rev-vdW-DF2 gives Ga3InN3Sb (P3m1) (-2% (0001) biaxial strain) a lattice constant a of 3.139 Å, a lattice constant c of 14.48 Å, a density of 6.555 g/cm³, a mean distance to the nearest neighbour of 2.069 Å, a shortest distance from In to its first shell of neighbours of 2.237 Å and a longest distance from In to its first shell of neighbours of 2.237 Å.
GGA-PBE gives the iridium molybdenum oxide IrMoO4 (Cmmm) (remark: not the ground state) a density of 8.717 g/cm³, a mean distance to the nearest neighbour of 1.990 Å, a lattice constant a of 6.478 Å, a lattice constant b of 6.545 Å, a lattice constant c of 3.165 Å and a mean distance from the Ir site to its 6 nearest neighbours of 2.026 Å.